| formula | symmetry | case | method | remark | solution energy of Y relative to bulk Y and bulk Nb [eV] |
|---|---|---|---|---|---|
| Nb2N | P-31m | Y on Nb's site | optB86b-vdW on r2SCAN geometries | not checked against measurements | 0.44 |